DFT results

## delta-Pd2Al3, Ta-on-Al substitution (6-fold site), on 1 of 27 sublattice sites
r2SCAN results
near-Fermi-level density of states (DOS, window half-width ≈ 0.4 eV): 0.239 states/eV per atom

## WPd3(100) slab in I4/mmm, 3.8 Å thick
HSE06 results
calculated band-gap energy: 0.00 eV

## BaSrGe4Sb4 in P2/m
N12 results
volume per atom: 28.2 Å³/atom

## Sc2Se3 in R-3m, sheet, 1 layer
HSE06+D3 results
calculated band-gap energy: 2.34 eV
observed: bulk Sc2Se3 (Fddd): band gap 2.13 eV

## Ta2Rh3 in Fdd2
r2SCAN results
volume per atom: 15.4 Å³/atom

## GdCrO3 in Pnma, (100) surface, 11.0 Å film
PBEsol results
remark: not the ground state
magnetic moment per atom: 2.00 μB per atom

## cubic Laves phase GdNi2, La-on-Gd substitution, on 1 of 8 sublattice sites
PBEsol results
lattice parameter a: 7.096 Å
⟨d⟩ from the doped site to its 16 NNs: 2.997 Å
per-atom volume change ΔV/V_0: 0.821 %

## SrIn5(10-10) slab in P6/mmm, 17.9 Å thick
HSE06 results
calculated band-gap energy: 0.00 eV